DFT results

We ran rev-vdW-DF2 on H2O adsorbed on the Rh (211) facet and found that its d(O_ads–Rh_surf), shortest is 2.26 Å and its adsorbate O–H bond length is 0.98 Å.